Q: What does PBEsol give for Pt at the Rh(111)/α-Al2O3(0001) coincidence interface with Al-terminated α-Al2O3 (1 solute per 0.75 nm², 3:1 surface unit cell match, twist angle 30°, Al2O3 strain -2.2% and -2.2%) (remark: the same calculation in r2SCAN missed its lab check; an idealized interface, with no sites tried inside the Al2O3; the cell's two interfaces act on each other across the thin layer)?
A: The ΔW_sep per solute atom (Rice-Wang), solute on the Rh fracture surface, negative for embrittlement is -0.37 eV.

Task: estimate the RPBE result for Ge impurity at the coincidence-matched Ru(0001)/Ta(110) (bcc) heterointerface (interfacial solute density of one atom per 0.76 nm², 6:5 surface cells in coincidence at 19.5°, tantalum layer strained by 0.2% and -1.8%) (remark: the same calculation in r2SCAN missed its lab check; an idealized interface, with no sites tried inside the Ta; the conductor would break within itself first).
Answer: ΔW_sep per solute atom (Rice-Wang), solute on the Ru fracture surface, negative for embrittlement -1.10 eV